First-principles data

[r²SCAN] HfCuSi (Pnma): solar absorptance of a flat surface = 49 %, plasmonic FOM (−Re ε/Im ε) at 633 nm = 0.00, 633 nm reflectivity = 48 %, reflectance difference between polarizations at 633 nm = 6 points, second-highest principal plasma energy divided by the highest = 0.77
[r²SCAN] SrPt₂Al₂ (I4/mmm): solar absorptance of a flat surface = 30 %, plasmonic FOM (−Re ε/Im ε) at 633 nm = 1.10, 633 nm reflectivity = 74 %, luminous transmittance in daylight (10 nm film) = 35 %